DFT results

Calculations on an O atom (bonded to 2 In and 1 Ga; 2.37 Å from the defect) at an O vacancy (charge +2; the missing O was bonded to 4 In; nearest metals In at 1.8 Å, In at 2.3 Å, In at 2.5 Å, In at 2.8 Å and Ga at 3.5 Å) in amorphous oxide of In and Ga in the atomic ratio 2:1 with DFT (r2SCAN) (remark: not checked against measurements; a learned potential made the glass; includes a lasting rearrangement of the glass; without the cell's charged background, about 0.2 eV higher per unit of positive charge; with the core hole its sign may differ) yield an initial-state chemical shift of the O 1s binding energy from its mean in the defect-free film of 0.29 eV and an initial-state O 1s core-level binding energy shift relative to the same atom in the defect-free structure of 0.65 eV.